Crystal & Space group & System & Functional & Remark & Substitution energy [eV] \\
\hline
ordered W₀.₅Mo₀.₅N & #194 & P_N defect, 1 in every 16 substituted & LDA & doubtful: it includes the strain energy of another functional's geometry & 2.59 \\
SiO2 & P1 & Ga substituting for Si (site 2 of 4), 1 in 8 & PBEsol & - & 5.81 \\